{"formula": "wurtzite gallium mononitride", "sg": "P6_3mc, No. 186", "case": "As atom occupying a N lattice site neighboring an As atom occupying a N lattice site (As_N–As_N), charge +1, spin 1/2, about Cs symmetry, nucleus: Ga with 3 N at 1.92 to 1.93 Å and 1 As at 2.29 Å, 2.29 Å from the atom with the most spin, mean of 2 alike", "xc": "HSE06 hybrid DFT", "remark": "the isotropic part lacks core polarization", "⁶⁹Ga A-tensor eigenvalue of least magnitude [MHz]": -23.2, "middle principal value of A(⁶⁹Ga) by magnitude [MHz]": -24.4, "largest-magnitude principal value of the ⁶⁹Ga hyperfine tensor [MHz]": -27.0}